First-principles data

- amorphous Si4O5N2, one NH3 molecule, at one cell's bottleneck, centred 2.31 Å from the nearest atom of the undisturbed glass, closest contact H to O 1.96 Å, at the transition state: r²SCAN+rVV10 (remark: a learned potential made the glass; one of the path's saddles is unconfirmed, so the barrier may be too low) highest harmonic frequency of the guest (host atoms fixed) 3660 cm⁻¹, rigid-host harmonic frequency ω of guest mode 2 (in descending order of frequency) 3600 cm⁻¹, 3rd highest harmonic vibrational wavenumber of the guest in the rigid glass 3490 cm⁻¹, 4th highest harmonic vibrational wavenumber of the guest in the rigid glass 1660 cm⁻¹, 5th highest harmonic vibrational wavenumber of the guest in the rigid glass 1640 cm⁻¹, 6th highest harmonic vibrational wavenumber of the guest in the rigid glass 1050 cm⁻¹